Computed values

According to LAK on r²SCAN geometries, an O atom (bonded to 2 In and 2 Zn; 3.28 Å from the defect) at interstitial H (charge +1; as a hydroxyl; nearest metals Ga at 2.4 Å, Zn at 2.5 Å, Zn at 2.6 Å, In at 2.9 Å and Zn at 2.9 Å) in amorphous InGaZnO4 (cooled at 270 K/ps) (remark: such values missed their lab check; a learned potential made the glass; includes a lasting rearrangement of the glass) has a ¹⁷O quadrupolar coupling constant C_Q of -1.48 MHz.